DFT results

r2SCAN+rVV10 run on rutile cell of 8 TiO2 formula units in which 1 La and 1 Ta occupy Ti sites, lowest-energy configuration in the search, zero-stress geometry, symmetry P1, a ≤ b along the parent rutile axes (remark: this method missed its lab check; the rutile cell is partly reconstructed; the cell is polar, so this may be a frozen ferroelectric's response; undoped rutile TiO2 comes out much too soft) finished: Δε_soft/ε_ion along b = 0.15
LDA run on rutile cell of 8 TiO2 formula units with 2 Ti replaced with Y and 1 O atom removed, most stable configuration found, (110)-oriented film coherently strained on IrO2, P1 symmetry, ideal rutile axes with a ≤ b (remark: the same calculation in r2SCAN+rVV10 missed its lab check; the rutile cell may be better seen as another phase, as it has trigonal-prismatic sites; the rutile cell is partly reconstructed; functionals disagree on how polar it is; for one orientation of the dopants; the film keeps a shear from its dopants' order; the cell is polar, so this may be a frozen ferroelectric's response; r2SCAN+rVV10 missed a lab check of how strain shifts anatase's soft mode; undoped rutile TiO2 comes out much too soft) finished: Δε_soft/ε_ion along b = 0.10